* the reaction CH3CH(CH3)OH* → CH3C(CH3)OH* + H* on Ru(0001) precovered with 2.5 acac per nm², 1.59 nm² cell, acac: acetylacetonate: harmonic transition-state theory on RPBE//rev-vdW-DF2 (remark: the barrier may be too high, as the path starts above the reactants' lowest state; may be too fast, as any rise to the separated fragments isn't counted; the reactant is unbound in this method, so this means little) log10(k_f/s⁻¹) at 200 °C 1.6, log10(k_f/s⁻¹) at 300 °C 3.6, log10(k_f/s⁻¹) at 400 °C 5.0
* amorphous 1:1:2 indium-gallium-zinc oxide, Ga atom (bonded to 4 O; 3.33 Å from the defect) at interstitial H (charge -1; as H on metal; nearest metals Zn at 1.6 Å, Ga at 1.8 Å, Zn at 2.9 Å, Ga at 3.0 Å and Ga at 3.3 Å): r²SCAN (remark: not checked against measurements; a learned potential made the glass; usually not the lowest form at this charge; includes a lasting rearrangement of the glass; without the cell's charged background, about 0.2 eV higher per unit of positive charge; with the core hole its sign may differ) initial-state Ga 1s core-level binding energy shift relative to the Ga average in the defect-free film -0.06 eV, initial-state chemical shift of the Ga 1s XPS binding energy from the same atom's defect-free value 0.12 eV
* polar orthorhombic (Pca21) Hf0.5Zr0.5O2 with Y on 6.25% of the cation sites and P on 6.25% of the cation sites, 0 GPa, Hf14Zr14Y2P2O64 quasirandom supercell, single configuration, single domain, 1-axis on the long axis, 3-axis on the polarization vector as defined from cubic fluorite: GGA-PBEsol (remark: not checked against measurements; functionals disagree widely) e33 -0.65 C/m2
* amorphous InGaZnO4 (cooled at 3 K/ps), H atom (neighbours Ga at 1.80 Å (which has 4 O), In at 1.94 Å (4 O); nearest O at 2.44 and 2.56 Å) at interstitial H (charge -1; as H on metal; nearest metals Ga at 1.8 Å, In at 1.9 Å, Ga at 2.6 Å, In at 2.8 Å and Zn at 3.5 Å): r²SCAN (remark: such values missed their lab check, which had only other elements; a learned potential made the glass; usually not the lowest form at this charge; includes a lasting rearrangement of the glass) ²H quadrupolar coupling constant (C_Q) -0.031 MHz, EFG tensor asymmetry 0.79
* Al(N(CH3)2)I2 on an Al-terminated D0₂₃-ZrAl3(110) slab: rev-vdW-DF2 (remark: some starts fell apart, so it may be short-lived) shortest aluminum-aluminum bond from adsorbate to surface 2.75 Å, shortest adsorbate-to-substrate Al–Zr bond distance 2.85 Å, shortest adsorbate-to-substrate N–Al bond distance 2.02 Å, shortest adsorbate-to-substrate I–Al bond distance 3.00 Å, Al–N bond length in the adsorbate 2.00 Å, C–N bond length in the adsorbate 1.48 Å
* cleavage of the Si–N bond of the silicon nitride cluster model Si(NH2)3-NH2 by HF in aqueous solution, +1 explicit H2O, [etchant] = 1 M, associative route: LC-ωPBE-D3(BJ)/SMD//B3LYP-D4 (remark: this method missed its lab check) G(reactant complex) − G(separated reactants) at 25 °C -4.2 kJ/mol, relative Gibbs energy of TS1 (Si-F formation, 25 °C, separated reactants taken as zero) 13.8 kJ/mol, free energy of intermediate 1 (adduct) at 25 °C with respect to the separated reactants -50.5 kJ/mol, second-intermediate free energy referenced to the free reactants (adduct, 25 °C) -50.2 kJ/mol, free energy of the second transition state (Si–N bond breaking) relative to the isolated reactants at 25 °C -29.0 kJ/mol, product-complex free energy at 25 °C, referenced to the free reactants -90.9 kJ/mol
* CoCl2(10-14) with one added CoCl2 unit, reaction Co* + 2 Cl* + NMe3(g) → CoCl2(NMe3)(g) at the added Co atom (originally bonded to 4 Cl), 1.49 nm² cell: rev-vdW-DF2//r²SCAN+rVV10 (remark: not checked against measurements) overall reaction energy per removed atom -0.03 eV
* amorphous 4:2:3 indium-gallium-zinc oxide, In atom (bonded to 5 O and 1 H; to 5 O without the defect; 2.05 Å from the defect) at an O vacancy with one H 3.5 Å away (charge -1; as H on metal; the missing O was bonded to 3 In and 1 Zn; the metals nearest to the vacant site are In at 1.9 Å, In at 2.2 Å, In at 2.2 Å, In at 2.4 Å and Zn at 2.9 Å): r²SCAN (remark: such values missed their lab check, which had only other elements; a learned potential made the glass; it may ionize in a larger cell; metals trap two of the electrons, and in HSE06 such forms are almost never as stable as charge +1) ¹¹⁵In quadrupolar coupling constant C_Q 269 MHz, EFG tensor asymmetry 0.43
* RuAl growth by thermal ALD on the aluminum-terminated (100) surface of RuAl with RuH2(PF3)4 as the first precursor and AlH3(N(CH3)3) as the second, doses: 10 Pa for 2 s then 100 Pa for 10 s, with 5 s purges: a mean-field microkinetic model on rev-vdW-DF2 (worse than guessing on published processes) (remark: this model missed its lab check; growth from the precursor alone may be false; some by-products' volatility is assumed; the cycles deposit an excess of the co-reactant's metal, off the film's composition, with solid AlP favoured; the amount may depend on the film's assumed reach; the co-reactant alone keeps depositing its own metal) net areal density of Ru atoms added per cycle at 400 °C 1.6 atoms/nm²
* a-Ga-Zn-O (cation ratio Ga:Zn = 5:1), O atom (neighbours Ga at 1.81 Å (which has 4 O), Zn at 1.95 Å (5 O), Zn at 2.06 Å (4 O); 2.44 Å from the defect) at an O vacancy with one H 2.9 Å away (charge -1; as H on metal; the missing O was bonded to 3 Ga; the metals nearest to the vacant site are Ga at 1.6 Å, Ga at 1.6 Å, Ga at 2.1 Å, Ga at 3.4 Å and Ga at 3.4 Å): LAK ΔSCF on r²SCAN geometries (remark: not checked against measurements; a learned potential made the glass; metals trap two of the electrons; without the cell's charged background, about 0.2 eV higher per unit of positive charge) O 1s core-level binding energy shift relative to the O average in the defect-free film -0.42 eV
* gas-phase protolysis MoH2(EtCp)2 + HCl → MoH2(EtCp)Cl + EtCpH, EtCpH: 1-ethylcyclopentadiene: transition-state theory with Eckart tunneling on r²SCAN-D4//ωB97X-D3(BJ) (remark: the same calculation in ωB97M-V missed its lab check on rates) log₁₀ of the rate coefficient in cm³ molecule⁻¹ s⁻¹ at 100 °C in the high-pressure limit -26.2, log₁₀ of the rate coefficient in cm³ molecule⁻¹ s⁻¹ at 200 °C in the high-pressure limit -23.5, log₁₀ of the rate coefficient in cm³ molecule⁻¹ s⁻¹ at 300 °C in the high-pressure limit -21.8, log₁₀ of the rate coefficient in cm³ molecule⁻¹ s⁻¹ at 400 °C in the high-pressure limit -20.6
* gallium(III) arsenide, C(As)–V(Ga) center, net magnetization 0 μB (q = 0), 1 μB (q = -1), metastable geometry for q = -1: DD-r²SCAN (remark: the same atoms are lower as another defect; the pair isn't bound at some charges; such values missed their lab check) reorganisation energy λ for q = 0, starting at the q = -1 equilibrium geometry 0.39 eV, Huang–Rhys factor on the q = 0 potential energy surface, starting from the q = -1 structure 32, effective vibrational energy ħΩ of the charge 0 state along the 0/-1 configuration coordinate 12 meV, reorganisation energy λ for q = -1, starting at the q = 0 equilibrium geometry 0.50 eV, Huang–Rhys factor on the q = -1 potential energy surface, starting from the q = 0 structure 39, effective vibrational energy ħΩ of the charge -1 state along the 0/-1 configuration coordinate 12 meV
* zinc-blende SiGe, Ta(Si), an ordered alloy, charge -1, spin 1, about Td symmetry, nucleus: Si with 4 Ge at 2.40 Å, 6.8 Å from the atom with the most spin, mean of 12 alike: PBEsol on HSE06 geometries spin-up minus spin-down electron count in the atom's Voronoi cell 0.001 electrons
* gaseous SnCl4, name: tin tetrachloride: binary-encounter-Bethe (BEB) theory on G0W0 levels//ωB97X-D3(BJ) (remark: not checked against measurements) electron-impact TICS at 15 eV 1.80 Å², electron-impact TICS at 20 eV 6.02 Å², electron-impact TICS at 30 eV 11.5 Å², electron-impact TICS at 50 eV 15.7 Å², electron-impact TICS at 70 eV 16.3 Å², electron-impact TICS at 100 eV 15.6 Å²
* gaseous Mo(NtBu)(OH)2, name: (tert-butylimido)dihydroxomolybdenum: binary-encounter-Bethe (BEB) theory on G0W0 levels//ωB97X-D3(BJ) (remark: not checked against measurements; a ground state's spin is unsure) σ_max (total electron-impact ionization) 23.8 Å², electron ionization (EI) cross-section peak energy 76 eV
* solid Re(C8H7)(CO)3 (C8H7 has SMILES C1=Cc2ccc[c-]2C1), molecular crystal, space group P-1, 2 formula units per primitive cell: r²SCAN-D4//rev-vdW-DF2 (remark: the same calculation in rev-vdW-DF2 missed its lab check on differences between like compounds; melting and decomposition are ignored; this method overstates metal-organics' vapor pressures, on average over tenfold; a very soft mode may overstate the entropy and pressure) log10 of the vapor pressure in Pa at 25 °C 0.2, log10 of the vapor pressure in Pa at 75 °C 2.6, log10 of the vapor pressure in Pa at 125 °C 4.3, sublimation point at 1 Torr 337 K
* C (space group Fd-3m), S on C's site next to a vacancy of C, in the lowest form on its migration path: GGA-PBEsol (remark: the same calculation in r2SCAN missed its lab check) relaxation volume in charge state 0 1.2 Å^3
* HfZrO4 (space group Pc), W on Hf's site next to a vacancy of O, polar orthorhombic phase, Hf and Zr in alternate (001) planes, charge +2, on the O site with 2 Hf at 2.13 to 2.25 Å and 2 Zr at 2.13 to 2.26 Å: r²SCAN (remark: such values missed their lab check, which had only other elements; the ground state's spin is unsure; the frozen core may make Hf's shifts 10 to 20% too large) Hf 4f XPS binding energy shift from the pristine host (initial-state approximation, one atom 3.0 Å away from the defect center) 0.03 eV
* W(110)-(2×1) with 0.5 ML of O in threefold hollow sites, surface W atom (bonded to H, O and 10 W, and to O of the adsorbate; 1.1 Å below the adsorbate-free surface's top heavy atom) beside the adsorbed product of the step H2O → OH* + H* (H2O dissociates at a bond to H), areal coverage of 0.88 per square nanometer: RPBE ΔSCF on r²SCAN+rVV10 geometries (remark: its lab check passed, but had no case like this; the product may have lower forms) W 4f7/2 binding energy (referenced to the Fermi level, calibrated to one measured line) 31.73 eV, W 4f7/2 core-level shift with respect to the substrate line 0.34 eV
* gaseous SnCl2(SMe2), name: dichloro(dimethyl sulfide)tin: G0W0@ωB97X-D3(BJ)//ωB97X-D3(BJ) vertical ionization energy from occupied level 1 (counted from the HOMO, degenerate levels as one) 9.0 eV
* aluminium nitride, Tc(Al), charge +1, spin 1/2, about Cs symmetry, nucleus: Al with 4 N at 1.87 to 1.92 Å, 2.97 Å from the atom with the most spin, mean of 2 alike: PBEsol on HSE06 geometries ²⁷Al C_Q 5.00 MHz, spin-up minus spin-down electron count in the atom's Voronoi cell 0.003 electrons
* aqueous-phase oxidation of SiH(OH)-Si at its Si-Si bond (edge site, H-passivated Si10 cluster, (100) model) by H2O2 with F⁻, microsolvated by 3 additional waters, 1 M etchant with its components preassociated, oxidation via a stepwise route: ωB97M-V/C-PCM//B3LYP-D4 (remark: this method missed its lab check) Gibbs free energy barrier at 25 °C (largest rise from the reactants or any preceding minimum) 58.8 kJ/mol, log10 of the per-bond transition state theory rate in s⁻¹ at 25 °C with 1 M preformed etchant complex 2.5
* SiH2Cl2* on Si-terminated NiSi2(111) precovered with 15.6 Si*/nm², 1.15 nm² surface supercell: rev-vdW-DF2 q_ads (Bader) -0.05 e, change in work function due to adsorption -0.18 eV, wavenumber of the stiffest harmonic adsorbate mode 2211 cm⁻¹
* amorphous 1:3:2 indium-gallium-zinc oxide, In atom (bonded to 6 O; 3.67 Å from the defect) at an O vacancy holding one H (charge +1; as H on metal; the missing O was bonded to 2 Ga and 1 Zn; nearest metals Ga at 1.8 Å, Ga at 1.9 Å, Zn at 2.2 Å, Ga at 2.9 Å and Zn at 3.4 Å): LAK on r²SCAN geometries (remark: such values missed their lab check, which had only other elements; a learned potential made the glass) ¹¹⁵In quadrupolar coupling constant C_Q 126 MHz